Calculated properties

hybrid DFT (HSE06) run on Ba3ReO5Cl2 (#63) finished: calculated E_g (direct) = 2.63 eV
DFT (r2SCAN) run on La3InGe2 (#71) finished: average Bader volume per La atom = 25.2 Å3, average Bader volume per In atom = 29.3 Å3, average Bader volume per Ge atom = 34.5 Å3
DFT (r2SCAN) run on Zr6C5O (#12) finished: imaginary part of the interband dielectric function at 0.5 eV = 22, imaginary part of the interband dielectric function at 0.75 eV = 11, imaginary part of the interband dielectric function at 1 eV = 7.2, imaginary part of the interband dielectric function at 1.25 eV = 6.9, imaginary part of the interband dielectric function at 1.5 eV = 7.8, imaginary part of the interband dielectric function at 2 eV = 6.8
DFT (r2SCAN) run on BaEr4Si5O17 (#11) finished: shortest Si–O distance = 1.61 Å, shortest Er–O distance = 2.18 Å, shortest Ba–O distance = 2.68 Å
DFT (r2SCAN) run on Y6Ir5 (#71) finished: modulus of rigidity = 47.5 GPa, elastic modulus (E) = 125 GPa, transverse contraction ratio = 0.32, density = 10.5 g/cm³, bulk modulus = 117 GPa, elastic anisotropy (universal index) = 0.14
r2SCAN+rVV10 run on HoTe2O5Cl (#2) finished: 3p-projected electron count per Cl site in the occupied bands = 5.6, centre of gravity of the occupied Cl 3p states with respect to the top of the valence band = -1.61 eV, 2p-projected electron count per O site in the occupied bands = 5.0, centre of gravity of the occupied O 2p states with respect to the top of the valence band = -3.03 eV
DFT (r2SCAN) run on Mn2RhAu (#47) finished: electric field gradient (EFG) V_zz at manganese nuclei = -1.49 ×10²¹ V/m², Mn-site field-gradient asymmetry parameter = 0.93, magnitude of e²qQ/h at the Mn site = 11.9 MHz, highest Mn NQR frequency = 3.18 MHz, electric field gradient (EFG) V_zz at rhodium nuclei = 4.10 ×10²¹ V/m², Rh-site field-gradient asymmetry parameter = 0.70
r2SCAN shifted to the HSE06 gap+SOC run on RbYTe2 (#194) finished: calculated E_onset − E_g = 0.92 eV, optical absorption edge at 10 μm⁻¹ (direct transitions only) = 2.80 eV, α_dir(589 nm) = 0.00 per μm, limiting efficiency of a 0.5-micrometre-thick solar cell based on the direct absorption spectrum = 5.4 %
DFT (r2SCAN) run on Sc6CoRh5 (#65) finished: J_s = 0.029 T, spin polarization at E_F = 37 %
r2SCAN+rVV10 run on Rb2GeBr2F4 (I4/mmm) finished: ΔE_f = -2.42 eV atom⁻¹
r2SCAN+rVV10 run on TlAgUS3 (#63) finished: hole effective mass along a = 1.8 m_0, effective hole mass along the crystallographic c axis = 2.8 m_0, hole effective mass along b = 14 m_0
DFT (r2SCAN) run on LiMgPtGe (F-43m) finished: bare plasma frequency ω_pl = 6.51 eV, √⟨v_F²⟩ = 9.26 ×10⁵ m/s, figure of merit ρ_0λ = 11.1 ×10⁻¹⁶ Ω m²
r2SCAN+rVV10 run on K2PdBr5 (#107) finished: calculated E_g (direct) = 0.64 eV
DFT (r2SCAN) run on Hf2ZrCo3 (Cmmm) finished: net magnetic moment μ = 0.49 μB per atom
DFT (r2SCAN) run on CsCO (I4/mmm) finished: effective mass of electrons = 0.56 m_0
DFT (r2SCAN) run on YCoZn (#38) finished: worst-axis ρ_0λ = 27.4 ×10⁻¹⁶ Ω m², degree of transport spin polarisation = -10 %
DFT (r2SCAN) run on HoCo3B2 (#191) finished: largest local spin moment inside an atomic sphere, neglecting 4f moments = 0.60 Bohr magnetons
r2SCAN+rVV10 run on Fr2AmBr4 (I4/mmm) finished: in-plane (ab) electron effective mass = 0.32 m_0, electron effective mass along c = 0.34 m_0
r2SCAN+U run on Ba2Cu2FeO6 (C2/m) finished: shortest Cu–O distance = 1.82 Å, shortest Fe–O distance = 1.96 Å, shortest Ba–O distance = 2.66 Å
r2SCAN shifted to the HSE06 gap+SOC run on CaAgBiSe3 (#11) finished: RI (long-wavelength limit) = 3.32, electronic contribution to the dielectric constant = 11.0, index of refraction at 589 nm = 4.09, long-wavelength Δn = 0.240, birefringence value (Δn) at λ = 589 nm = 0.477, optical absorption edge at 1 μm⁻¹ (direct transitions only) = 1.34 eV
r2SCAN+rVV10 run on Y6MgTe8 (#225) finished: average volume per atom = 30.5 A^3/atom
r2SCAN+rVV10 run on C11H9ClN4O4 (#2) finished: effective mass of electrons = 24.00 m_0
DFT (r2SCAN) run on Na4NpO4(OH)3·2H2O (#2) finished: C44 = 13.3 GPa, C55 = 21.5 GPa, C66 = 8.9 GPa, C14 = -2.3 GPa, C15 = 2.9 GPa, C16 = -0.2 GPa
r2SCAN+U run on cryolite-type sodium hexafluorovanadate(III) finished: net magnetic moment μ = 0.20 μB per atom
r2SCAN shifted to the HSE06 gap run on α-disodium disulfide finished: calculated E_onset − E_g = 2.51 eV, optical absorption edge at 10 μm⁻¹ (direct transitions only) = 5.38 eV, α_dir(589 nm) = 0.00 per μm, limiting efficiency of a 0.5-micrometre-thick solar cell based on the direct absorption spectrum = 1.6 %
DFT (r2SCAN) run on LaPdPtIn (R3m) finished: imaginary part of the interband dielectric function at 3 eV = 12, imaginary part of the interband dielectric function at 5 eV = 6.9
r2SCAN+U run on Cs2TiF5 (#47) finished: average Bader charge of Cs = 0.93 e, average Bader charge of Ti = 2.19 e, average Bader charge of F = -0.81 e
DFT (r2SCAN) run on Hf6N (#162) finished: N(E_F) with SOC = 0.66 per eV per atom, binding energy per atom relative to free atoms (SOC included) = 6.45 eV atom⁻¹
DFT (r2SCAN) run on Zr3NiAs2 (#62) finished: electronic DOS at the Fermi energy = 0.53 per eV per atom
DFT (r2SCAN) run on MnPt4Zn3 (I4/mmm) finished: Mn spin moment magnitude (with SOC) = 4.02 Bohr magnetons
r2SCAN+U run on MgV4O8 (#6) finished: modulus of rigidity = 64.8 GPa, elastic modulus (E) = 167 GPa, transverse contraction ratio = 0.29, density = 4.29 g/cm³, bulk modulus = 116 GPa, elastic anisotropy (universal index) = 1.3
DFT (r2SCAN) run on Fe4Pd5Ag (#123) finished: shortest Fe–Pd distance = 2.63 Å, first-neighbor distance r(Ag–Ag) = 2.74 Å